compound; symmetry; theory; E_form [eV per atom]
CaAl4As4Se; No. 160; PET-OMat-S (machine-learned potential); -0.66
TaMoCN; No. 31; MACE-MPA-0 (machine-learned potential); -0.51